Simulation summary

- α-cristobalite SiO2(101) with 4.9 single silanols per nm², Mo atom (in CH3Cl3Mo; bonded to C and 3 Cl, and to O of the surface) of the adsorbed product of the step O-MoCl4* + AlMe3 → O-MoMeCl3* + AlMe2Cl (earlier: MoCl5 binds at O-H and loses Cl as HCl), coverage 0.61 per nm²: r²SCAN+rVV10 (remark: the product may have lower forms) bonded Mo–C distance 2.09 Å, shortest Mo–Cl bond length 2.27 Å, maximum bond distance r_max(Mo–Cl) 2.39 Å, interatomic distance of the Mo-O bond (adsorbate to substrate) 1.80 Å, height relative to the topmost heavy atom of the surface before adsorption 1.4 Å
- gaseous bis(benzene)molybdenum (Mo(C6H6)2), Mo atom (bonded to 12 C), free gas-phase molecule: r²SCAN+rVV10 bonded Mo–C distance 2.28 Å